First-principles data

An In atom (bonded to 5 O; 3.89 Å from the defect) at an O vacancy (charge 0; the missing O was bonded to 1 In, 1 Ga and 1 Zn; nearest metals Ga at 1.5 Å, Zn at 1.7 Å, In at 2.1 Å, Ga at 2.8 Å and Ga at 3.3 Å) in low-density a-InGaZnO₄ model with ρ = 5.53 g·cm⁻³ was studied in r2SCAN (remark: such values missed their lab check, which had only other elements; a learned potential made the glass), where its nuclear quadrupole interaction constant C_Q(¹¹⁵In) equals 216 MHz and its EFG tensor asymmetry equals 0.85.